formula  symmetry  case  theory  remark  isotropic part of the ¹¹⁵In hyperfine interaction [MHz]  ¹¹⁵In dipolar hyperfine coupling T (A∥ = A_iso + 2T) [MHz]
InGaZnO₄ (indium gallium zinc oxide)  P2/m, No. 10  Tc on the Ga site, Ga and Zn ordered in rows, charge +1, spin 3/2, about Cs symmetry, nucleus: In with 6 O at 2.13 to 2.23 Å, 3.66 Å from the atom with the most spin, mean of 2 alike  DD-PBE0 on HSE06 geometries  the isotropic part lacks core polarization  19.0  1.33
bixbyite indium sesquioxide  -  Mo–F defect pair (Mo_{In}–Fᵢ), charge +1, spin 1/2, on the In site with 6 O at a mean 2.19 Å, about C1 symmetry, nucleus: In with 6 O at 2.11 to 2.27 Å, 3.39 Å from the atom with the most spin  r2SCAN on HSE06 geometries  the isotropic part lacks core polarization  137  3.43